DFT (PBEsol) predicts that a freestanding sheet of Ga6SSe3Te2 (remark: doubtful: it includes the strain energy of another functional's geometry) has an alloy formation energy referenced to the corresponding Ga3TeSe2 and Ga3TeS2 sheets of 0.909 meV per atom.